Computed values

transition-state theory on optB88-vdW//r²SCAN+rVV10 run on amorphous HfO2 with 6.7 OH/nm², reaction InCp → In* + C5H5* (InCp = (cyclopentadienyl)indium), cell footprint 1.19 nm², gas pressure set to 10 Pa (remark: r2SCAN+rVV10 missed its lab check on sticking probabilities; one patch of a glass that a learned potential made; the product can fall back, so it assumes a further step that takes 1 s; with estimated vibrations) finished: log10 of the net rate per site in s⁻¹, ignoring competing reactions (150 °C) = -7.8, log10 of the net rate per site in s⁻¹, ignoring competing reactions (250 °C) = -8.9, log10 of the net rate per site in s⁻¹, ignoring competing reactions (350 °C) = -9.5, log10 of the net rate per site in s⁻¹, ignoring competing reactions (450 °C) = -10.0